Calculated properties

When hexagonal Au2AgCu2In in P-6m2, No. 187 is calculated with SevenNet-l3i5 (machine-learned potential), the lowest zone-center optical phonon frequency (negative if imaginary) is -39.92 cm⁻¹.

We ran rigid-ion Morse (force field) on orthorhombic ordered Mg0.4Zn0.6O in Imm2, No. 44 and found that its lowest zone-center optical phonon frequency (negative if imaginary) is 75.08 cm⁻¹.

We ran PET-MAD-S 1.6 (machine-learned potential) on Ag2ScAlS2Te2 in C2 and found that its lowest zone-center optical phonon frequency (negative if imaginary) is 23.24 cm⁻¹.

We ran DFT-HSE06 on tetragonal TaPt6Sn in P4/mmm, No. 123 and found that its lowest zone-center optical phonon frequency (negative if imaginary) is 63.24 cm⁻¹.

We ran PET-MAD-S 1.6 (machine-learned potential) on monoclinic Sc3Ti3P2As3Sb in Cm, No. 8 and found that its lowest zone-center optical phonon frequency (negative if imaginary) is 71.92 cm⁻¹.

We ran MACE-MPA-0 (machine-learned potential) on tetragonal Ti5Ni4Al in P4/mmm, No. 123 and found that its lowest zone-center optical phonon frequency (negative if imaginary) is 55.71 cm⁻¹.

When orthorhombic SnAl2O4 in Cmcm, No. 63 is calculated with DFT-PBEsol, the lowest zone-center optical phonon frequency (negative if imaginary) is -235.5 cm⁻¹, the mean high-frequency relative permittivity is 5.861 and the polarization-averaged long-wavelength refractive index is 2.421.

We ran DFT-PBEsol on tetragonal YbBiO4 in I41/amd, No. 141 and found that its lowest zone-center optical phonon frequency (negative if imaginary) is -52.33 cm⁻¹.

We ran PET-OMat-S (machine-learned potential) on PdAu2CuIn2 in P3m1 and found that its lowest zone-center optical phonon frequency (negative if imaginary) is 30.79 cm⁻¹.

We ran PET-OMAD-S+D3(BJ) (machine-learned potential) on orthorhombic GaAlS3 in Cmc21, No. 36 and found that its lowest zone-center optical phonon frequency (negative if imaginary) is 67.48 cm⁻¹.

We ran MACE-MPA-0 (machine-learned potential) on rhombohedral Mg2Cd2ZnS5 in R3m, No. 160 and found that its lowest zone-center optical phonon frequency (negative if imaginary) is 40.84 cm⁻¹.

We ran PET-OMat-S (machine-learned potential) on orthorhombic ZnPt4Ni2Pd2 in Imm2, No. 44 and found that its lowest zone-center optical phonon frequency (negative if imaginary) is 86.29 cm⁻¹.

We ran EAM (force field) on Ti3Cu in Pm-3m and found that its lowest zone-center optical phonon frequency (negative if imaginary) is 158.2 cm⁻¹.

We ran PET-OMat-S (machine-learned potential) on Sc4SiS4 in Cc and found that its lowest zone-center optical phonon frequency (negative if imaginary) is 81.81 cm⁻¹.

We ran DFT-r2SCAN on tetragonal Ni8Li3ZnGe4 in I4/mmm, No. 139 and found that its lowest zone-center optical phonon frequency (negative if imaginary) is 22.25 cm⁻¹.

When triclinic Sr2Te3 in P-1, No. 2 is calculated with optB88-vdW, the lowest zone-center optical phonon frequency (negative if imaginary) is 53.92 cm⁻¹.

When rhombohedral Rh3Cu2 in R-3m, No. 166 is calculated with DFT-HSE06, the lowest zone-center optical phonon frequency (negative if imaginary) is 80.50 cm⁻¹.

When tetragonal Zr2MoAu in P4/mmm, No. 123 is calculated with MACE-MPA-0 (machine-learned potential), the lowest zone-center optical phonon frequency (negative if imaginary) is 89.31 cm⁻¹.

When CdZn5S5Se in P3m1 is calculated with Stillinger-Weber (force field), the lowest zone-center optical phonon frequency (negative if imaginary) is 39.69 cm⁻¹.

When rhombohedral Li2CaMgI6 in R3, No. 146 is calculated with SevenNet-l3i5 (machine-learned potential), the lowest zone-center optical phonon frequency (negative if imaginary) is 41.26 cm⁻¹.

When rhombohedral ordered Al0.5Ga0.5 in R-3m, No. 166 (biaxially strained by -0.5% in the (0001) plane) is calculated with DFT-r2SCAN (remark: doubtful: the k-mesh, or the interpolation on it, may be too coarse), the lowest zone-center optical phonon frequency (negative if imaginary) is 101.2 cm⁻¹.

When Cs2Li2RhO4 in Immm is calculated with SevenNet-l3i5 (machine-learned potential), the lowest zone-center optical phonon frequency (negative if imaginary) is 24.32 cm⁻¹.

When monoclinic Cu2HgTiSeTe3 in Cm, No. 8 is calculated with SevenNet-0 (machine-learned potential), the lowest zone-center optical phonon frequency (negative if imaginary) is 25.75 cm⁻¹.

When orthorhombic FePdPtAu5 in Pmm2, No. 25 is calculated with DFT-r2SCAN (remark: not the ground state), the lowest zone-center optical phonon frequency (negative if imaginary) is 10.06 cm⁻¹.

When GeBi2Sb2Se7 in P-3m1 is calculated with r²SCAN+rVV10, the lowest zone-center optical phonon frequency (negative if imaginary) is -34.28 cm⁻¹.

When monoclinic GaN4 in C2/m, No. 12 is calculated with DFT-HSE06, the lowest zone-center optical phonon frequency (negative if imaginary) is 194.7 cm⁻¹.

When triclinic C20H14N2O8 in P-1, No. 2 (at 8 GPa) is calculated with rVV10 (remark: doubtful: the cell isn't fully relaxed), the lowest zone-center optical phonon frequency (negative if imaginary) is 51.82 cm⁻¹.

When tetragonal FeIrNi6 in P4/mmm, No. 123 is calculated with DFT (LDA), the lowest zone-center optical phonon frequency (negative if imaginary) is 129.3 cm⁻¹.

We ran rVV10 on monoclinic Hf2MnSe3S3 in Cm, No. 8 and found that its lowest zone-center optical phonon frequency (negative if imaginary) is 45.43 cm⁻¹.

When Fe2Zn3Ge in P63/mmc is calculated with SevenNet-l3i5 (machine-learned potential), the lowest zone-center optical phonon frequency (negative if imaginary) is -45.06 cm⁻¹.

We ran DFT-r2SCAN on tetragonal MnAu5Sb in P4/mmm, No. 123 and found that its lowest zone-center optical phonon frequency (negative if imaginary) is 46.65 cm⁻¹.

When tetragonal Nb2Pt in I4/mcm, No. 140 is calculated with SevenNet-l3i5 (machine-learned potential), the lowest zone-center optical phonon frequency (negative if imaginary) is -53.46 cm⁻¹.